When BaCaZnTe3 in Cmcm is calculated with DFT-PBEsol, the m_e* is 0.35 m₀.
We ran DFT-r2SCAN on Ga5PBi3Sb in Imm2 and found that its ΔH_f is -0.10 eV/atom.